Calculated properties

Crystal, Case, Functional, Result
α-cristobalite SiO2(101) with a single-silanol density of 4.9 nm⁻², "reaction Ta-O-H* + LaCp3 → Ta-O-La(C5H5)2* + CpH (next cycle's ligand exchange; following O-H* + TaCl5 → O-TaCl4* + HCl and then O-TaCl4* + H2O → O-TaCl3(OH)* + HCl and then O-TaCl3(OH)* + H2O → O-TaCl2(OH)2* + HCl and then O-TaCl2(OH)2* + H2O → O-TaCl(OH)3* + HCl and then O-TaCl(OH)3* + H2O → O-Ta(OH)4* + HCl; the grafted Ta is bonded to one O and one OH of the surface), periodic cell with a 1.63 nm² cross section", r²SCAN+rVV10, "outward dipole moment change Δμ per cell after the reaction step, relative to the surface before it, excluding any gas-phase product -0.20 e Å"
CH3-functionalized silicon (111) with a single Si-CH3 bond at each outermost atom, "etch step (*Si)3Si(CH3) + HF(g) + HF(g) → (*Si)3SiF + CH4(g) + HF(g) (HF replacing CH3, with a second HF as the proton's relay), periodic slab with a lateral area of 1.15 nm²", r²SCAN+rVV10, "transition-state shift in the cell's outward dipole moment, referenced to the surface before the step -0.51 e Å; Hirshfeld charge on the reacting Si atom at the transition state 0.14 e; Hirshfeld charge on the reacting C atom at the transition state -0.16 e; outward surface dipole change per cell from before to after the step, with any gas-phase product removed -0.13 e Å"